Calculated properties

We ran PET-OMat-S (machine-learned potential) on the yttrium gallium selenide YGaSe2 [R-3m] and found that its heat of formation is -1.27 eV per atom.

We ran PBEsol on Cs3RbC4N4 [Fmm2] and found that its relative permittivity εr (electronic contribution, averaged over directions) is 2.185 and its static refractive index n(0) averaged over directions is 1.478.

We ran r2SCANh+SOC on Mg2Zn4Se5Te [P3] and found that its calculated bandgap energy is 2.64 eV.

When RuRh [Pmma] is calculated with r2SCAN, the average DOS within approximately ±0.2 eV of the Fermi level is 1.099 states/eV per atom, the mean carrier speed at the Fermi energy is 4.195 10⁵ m/s, the direction-averaged ωp is 7.489 eV and the product of resistivity and electron mean free path, averaged over directions is 4.856 10⁻¹⁶ Ω m².

We ran SOGGA11 on BaSiN2 [I-42d] (+1.6% biaxial strain in the (110) plane) and found that its minimum optical phonon frequency ω_min at the Γ point (imaginary modes negative) is 72.33 cm⁻¹, its relative permittivity εr (electronic contribution, averaged over directions) is 5.953 and its static refractive index n(0) averaged over directions is 2.440.

We ran r2SCAN on MgLa2Zn3Al4 [P-4m2] and found that its bulk resistivity at room temperature is 21.0 μΩ·cm.

When the tantalum oxide TaO [R-3m] is calculated with HISS, the minimum optical phonon frequency ω_min at the Γ point (imaginary modes negative) is 229.0 cm⁻¹.

When intermetallic CdPd2Cu [Fm-3m] (on the lattice of ZnPd2Cu) is calculated with PBEsol, the calculated bandgap energy is 0.00 eV.

We ran HSE06 on CuAu2AsSe4 [I-42m] and found that its calculated bandgap energy is 0.00 eV.

When CuPN2 [I-42d] (-2.4% biaxial strain in the (110) plane, other dimensions held) is calculated with r2SCAN+D3(BJ), the minimum optical phonon frequency ω_min at the Γ point (imaginary modes negative) is 120.0 cm⁻¹, the relative permittivity εr (electronic contribution, averaged over directions) is 6.052 and the static refractive index n(0) averaged over directions is 2.460.

We ran PBEsol on CdMgZnSSe2 [Cc] (-1.5% uniaxial strain along [010]) and found that its minimum optical phonon frequency ω_min at the Γ point (imaginary modes negative) is 44.72 cm⁻¹, its relative permittivity εr (electronic contribution, averaged over directions) is 6.063 and its static refractive index n(0) averaged over directions is 2.462.

When the tantalum cobalt silicide TaCoSi [Cmcm] is calculated with PBEsol, the average volume per atom is 13.0 Å³/atom.